First-principles data

crystal	case	theory	remark	core-level Cu 2p3/2 binding energy (from the Fermi level, calibrated to one measured line) [eV]	core-level Cu 2p3/2 binding-energy shift (relative to the substrate's own line) [eV]	initial-state part of the Cu 2p3/2 shift (relative to the substrate's own line) [eV]	final-state (screening) part of the Cu 2p3/2 shift (relative to the substrate's own line) [eV]
Cu(111) (clean surface)	surface Cu atom (bonded to 9 Cu, and to Ni of the adsorbate; level with the adsorbate-free surface's top heavy atom; one of 3 alike) beside the adsorbed product of the step Ni(CO)4 → Ni(CO)3* + CO*, coverage 1.14 × 10¹⁴ cm⁻²	r²SCAN ΔSCF on r²SCAN+rVV10 geometries	its lab check passed, but had no case like this; the product may have lower forms	932.63	-0.17	-0.19	0.02